Within r²SCAN, TaRuBe (space group P-62m, no. 189) is found to have a ρλ along the worst axis of 41.6 ×10⁻¹⁶ Ω m².

Within r²SCAN, YNi2Sn2 (space group C2/m, no. 12) is found to have a G of 31.5 GPa, a Young's modulus E of 85.6 GPa, a Poisson ratio (ν) of 0.36, a density of 7.59 g/cc, a bulk modulus (K) of 101 GPa and an A^U of 0.85.

PaOBrCl (space group R3m, no. 160) was studied in r2SCAN+rVV10, where its interband imaginary permittivity ε″ at 3 eV equals 0.42 and its interband imaginary permittivity ε″ at 5 eV equals 3.2.

Ba4RhO6 (space group R-3c, no. 167) was studied in r²SCAN, where its G equals 39.6 GPa, its Young's modulus E equals 103 GPa, its Poisson ratio (ν) equals 0.30, its density equals 6.51 g/cc, its bulk modulus (K) equals 85.3 GPa and its A^U equals 0.14.

C26H16N4O4 (space group P-1, no. 2) was studied in r2SCAN+rVV10 shifted to the HSE06 gap, where its n(0) equals 1.94, its optical dielectric constant equals 3.76, its index of refraction at 589 nm equals 2.10, its long-wavelength birefringence equals 0.406, its 589 nm birefringence equals 0.617 and its E_onset (direct absorption, α = 1/μm) equals 2.42 eV.

Within r2SCAN+rVV10, Rb2NbSe3 (space group P-1, no. 2) is found to have an energy above the convex hull of 29 meV/atom, an E_coh of 4.03 eV per atom and a density of 3.98 g/cc.

Within r²SCAN, Sc2MgCo (space group P4/mmm, no. 123) is found to have a site-projected magnetic moment of Sc of -0.13 μ_B, a site-projected magnetic moment of Mg of 0.07 μ_B and a site-projected magnetic moment of Co of 1.45 μ_B.

AgSbF6 (space group P-31c, no. 163) was studied in r²SCAN, where its ΔE(VB1–VB2) equals 0.00 eV.